MgO (magnesium monoxide), Mg-site B paired with Mg-site Al, charge +1, spin 1/2, about Cs symmetry, nucleus: O with 1 B at 1.53 Å and 5 Mg at 2.09 to 2.39 Å, 1.53 Å from the atom with the most spin, mean of 2 alike; r2SCAN on HSE06 geometries (remark: in a test radical the isotropic part was over 25% off the all-electron value); isotropic hyperfine parameter a for ¹⁷O: -70.8 MHz; axial component of the ¹⁷O hyperfine tensor, (A∥ − A_iso)/2: -6.20 MHz
beta-Ga2O3 (space group C2/m), S on O's site next to a vacancy of O, charge +1, spin 1/2, on the O site with 3 Ga at a mean 1.91 Å and the O site with 3 Ga at a mean 1.91 Å, about C1 symmetry, nucleus: O with 3 Ga at 1.84 to 1.95 Å, 1.86 Å from the atom with the most spin; r2SCAN on HSE06 geometries (remark: this charge is never the stable one; in a test radical the isotropic part was over 25% off the all-electron value); isotropic hyperfine parameter a for ¹⁷O: -58.1 MHz; axial component of the ¹⁷O hyperfine tensor, (A∥ − A_iso)/2: -11.2 MHz
alpha-quartz silicon(IV) oxide, interstitial Ir, charge 0, spin 1/2, about C1 symmetry, nucleus: O with 2 Si at 1.63 to 2.03 Å and 1 Ir at 1.97 Å, 1.97 Å from the atom with the most spin; r2SCAN on HSE06 geometries (remark: in a test radical the isotropic part was over 25% off the all-electron value); isotropic hyperfine parameter a for ¹⁷O: -8.30 MHz; axial component of the ¹⁷O hyperfine tensor, (A∥ − A_iso)/2: -7.83 MHz
monoclinic HfO2 (space group P21/c), W on Hf's site next to Zr on Hf's site, charge +1, spin 1/2, about C1 symmetry, nucleus: O with 1 W at 1.91 Å and 2 Hf at 2.15 to 2.19 Å, 1.91 Å from the atom with the most spin; DD-PBE0 on HSE06 geometries; isotropic hyperfine parameter a for ¹⁷O: 3.50 MHz; axial component of the ¹⁷O hyperfine tensor, (A∥ − A_iso)/2: -5.94 MHz; electric quadrupole interaction constant eQV_zz/h of O-17: 2.67 MHz; spin-up minus spin-down electron count in the atom's Voronoi cell: 0.030 electrons
ordered Hf0.5Zr0.5O2 (space group Pc), Hf-site Mn, polar orthorhombic phase, Hf and Zr in alternate (001) planes, charge -1, spin 2, about C1 symmetry, nucleus: O with 1 Mn at 1.93 Å, 1 Hf at 2.14 Å and 1 Zr at 2.19 Å, 1.93 Å from the atom with the most spin; PBEsol on HSE06 geometries; isotropic hyperfine parameter a for ¹⁷O: 0.20 MHz; axial component of the ¹⁷O hyperfine tensor, (A∥ − A_iso)/2: 2.10 MHz; electric quadrupole interaction constant eQV_zz/h of O-17: -3.36 MHz; spin-up minus spin-down electron count in the atom's Voronoi cell: 0.040 electrons
monoclinic zirconium(IV) oxide (space group P2_1/c), Zr-site Si paired with Zr-site Al, charge 0, spin 1/2, about C1 symmetry, nucleus: O with 1 Si at 1.64 Å, 1 Al at 2.00 Å and 1 Zr at 2.23 Å, 4.25 Å from the atom with the most spin; r2SCAN on HSE06 geometries (remark: a lower, rearranged state exists; in a test radical the isotropic part was over 25% off the all-electron value); isotropic hyperfine parameter a for ¹⁷O: -4.93 MHz; axial component of the ¹⁷O hyperfine tensor, (A∥ − A_iso)/2: -5.09 MHz
α-aluminum(III) oxide, Al-site Zn paired with Al-site Zn, charge +1, spin 3/2, about C1 symmetry, nucleus: O with 3 Al at 1.88 to 2.01 Å and 1 Zn at 2.08 Å, 2.78 Å from the atom with the most spin; hybrid DFT (HSE06) (remark: the ground state is unsure); isotropic hyperfine parameter a for ¹⁷O: -11.9 MHz; axial component of the ¹⁷O hyperfine tensor, (A∥ − A_iso)/2: -18.1 MHz; electric quadrupole interaction constant eQV_zz/h of O-17: -5.61 MHz; nuclear quadrupole coupling asymmetry η: 0.42; spin-up minus spin-down electron count in the atom's Voronoi cell: 0.327 electrons; s-orbital spin population in the atom's PAW sphere: 0.007 electrons
hafnon (hafnium(IV) silicate), interstitial H paired with O-site F, charge -1, spin 1/2, about C1 symmetry, nucleus: O with 1 Si at 1.65 Å and 2 Hf at 2.16 to 2.22 Å, 4.43 Å from the atom with the most spin; PBEsol on HSE06 geometries (remark: this charge is never the stable one); isotropic hyperfine parameter a for ¹⁷O: -7.11 MHz; axial component of the ¹⁷O hyperfine tensor, (A∥ − A_iso)/2: -0.21 MHz; spin-up minus spin-down electron count in the atom's Voronoi cell: 0.002 electrons
InGaZnO4 (indium gallium zinc oxide) (space group P2/m), In-site W paired with Zn-site Li, Ga and Zn ordered in rows, charge +1, spin 1/2, on the In site with 6 O at a mean 2.19 Å, about C1 symmetry, nucleus: O with 1 W at 2.04 Å, 1 Zn at 2.05 Å and 2 In at 2.19 to 2.24 Å, 2.04 Å from the atom with the most spin; hybrid DFT (HSE06) (remark: sensitive to the k-mesh); isotropic hyperfine parameter a for ¹⁷O: -5.03 MHz; axial component of the ¹⁷O hyperfine tensor, (A∥ − A_iso)/2: -4.90 MHz; electric quadrupole interaction constant eQV_zz/h of O-17: -1.12 MHz; nuclear quadrupole coupling asymmetry η: 0.25; spin-up minus spin-down electron count in the atom's Voronoi cell: 0.043 electrons; s-orbital spin population in the atom's PAW sphere: 0.001 electrons
anatase titanium(IV) oxide (space group I4_1/amd), Ti-site Mn, charge -2, spin 5/2, about D2d symmetry, nucleus: O with 2 Ti at 1.86 to 1.87 Å and 1 Mn at 2.19 Å, 2.19 Å from the atom with the most spin, mean of 2 alike; r2SCAN on HSE06 geometries (remark: in a test radical the isotropic part was over 25% off the all-electron value); isotropic hyperfine parameter a for ¹⁷O: -8.50 MHz; axial component of the ¹⁷O hyperfine tensor, (A∥ − A_iso)/2: -1.13 MHz